First-principles data

At the DFT-r2SCAN level, Y5Ru4Cu in P4/mmm (remark: metallic, and in good metals electrons carry most of the heat) shows a bulk over shear modulus of 2.33, a longitudinal sound speed of 4.64 km/s, a transverse sound speed of 2.43 km/s, a mean sound speed of 2.71 km/s, a Debye temperature of 299 K and a minimum lattice thermal conductivity of 0.72 W/(m K).

At the DFT-r2SCAN level, ordered TiGe0.25Si1.75 in #2 shows a nearest neighbours (Si–Si) of 2.39 Å, a nearest neighbours (Ge–Si) of 2.44 Å and a nearest neighbours (Ti–Si) of 2.56 Å.

At the DFT-r2SCAN level, AgMnOTe in #129 (remark: metallic, and in good metals electrons carry most of the heat) shows a bulk over shear modulus of 2.94, a longitudinal sound speed of 3.91 km/s, a transverse sound speed of 1.89 km/s, a mean sound speed of 2.13 km/s, a Debye temperature of 234 K and a minimum lattice thermal conductivity of 0.58 W/(m K).

At the DFT-r2SCAN level, BaNiAs2 in Fmm2 shows an interband ε2 (0.5 eV) of 23, an interband ε2 (0.75 eV) of 19, an interband ε2 (1 eV) of 15, an interband ε2 (1.25 eV) of 13, an interband ε2 (1.5 eV) of 12 and an interband ε2 (2 eV) of 8.4.

At the r2SCAN+rVV10 shifted to the HSE06 gap level, Cl8CuGa2K in #147 shows an onset of direct absorption at 1 per μm of 4.10 eV, a computed onset above band gap of 0.48 eV, an onset of direct absorption at 10 per μm of 4.50 eV, a direct absorption at 589 nm of 0.00 per μm and an efficiency of an ideal solar cell 0.5 μm thick by direct absorption of 0.1 %.

At the r2SCAN+rVV10 level, AgS4Te2 in #12 shows a states at the Fermi level per eV per atom of its element (Ag 4d) of 0.008, a states at the Fermi level per eV per atom of its element (Te 5s) of 0.004, a states at the Fermi level per eV per atom of its element (Te 5p) of 0.049 and a states at the Fermi level per eV per atom of its element (S 3p) of 0.023.

According to DFT-r2SCAN, BiCaO6SrY in #118 has a mean Bader charge (Sr) of 1.64 e, a mean Bader charge (Ca) of 1.64 e, a mean Bader charge (Y) of 2.21 e, a mean Bader charge (Bi) of 2.63 e and a mean Bader charge (O) of -1.35 e.

At the r2SCAN+rVV10 level, NpPdSe3Sr in #11 shows a magnetisation of 0.26 T and a spin polarisation at Fermi level of 54 %.